compound & case & theory & remark & result \\
\hline
clean (110) surface of tungsten & reaction Mo(MeCp)(CO)2(NO) → O* + C8H7MoNO2* (Mo(MeCp)(CO)2(NO) = dicarbonyl(methylcyclopentadienyl)(nitrosyl)molybdenum) at a full inhibitor layer of bis(dimethylamino)dimethylsilane (bound by SiMe2(NMe2)2 → SiC4H12N* + C2H6N*; 1.3 per nm²), slab cell with a surface area of 1.48 nm² & r2SCAN+rVV10 & an unconfirmed saddle; the inhibitors move aside, over an unknown barrier & transition-state N–O distance (reacting atoms) 1.64 Å; transition-state N–W distance (reacting atoms) 2.82 Å; transition-state O–W distance (reacting atoms) 3.79 Å \\
clean (111) surface of copper & reaction Hf(NO3)4 → HfN4O12* (with its ring open) at a full inhibitor layer of acetic acid (bound by AcOH → C2H3O2* + ½ H2; 6.7 per nm²), slab cell with a surface area of 1.48 nm² & r2SCAN+rVV10 & an unconfirmed saddle; the inhibitors move aside, over an unknown barrier & transition-state N–O distance (reacting atoms) 1.58 Å; transition-state N–Cu distance (reacting atoms) 3.26 Å; transition-state O–Cu distance (reacting atoms) 2.02 Å \\